compound, symmetry, case, method, remark, result
intermetallic TaWMo5, "I4mm, No. 107", "neutral tantalum-on-molybdenum antisite (Ta_Mo) (site 5 of 5), supercell size: 35 atoms, reference: pure elements", r2SCAN, -, energy of formation -0.04 eV
tetragonal YNbO4(001) slab, -, 10.9 Å thick layer, LDA, doubtful: it includes the strain energy of another functional's geometry, surface energy σ 1.14 J m-2
Ba2TaS2Se2(100) slab, "I4/mmm, No. 139", 9.5 Å thick layer, HSE06, doubtful: it includes the strain energy of another functional's geometry, surface energy σ 0.47 J m-2
La8Ge5As, "I-4, No. 82", "neutral germanium vacancy (V_Ge) (site 1 of 2), 28-atom supercell", r2SCAN, -, N(E) within ~0.4 eV of EF 0.791 states/eV per atom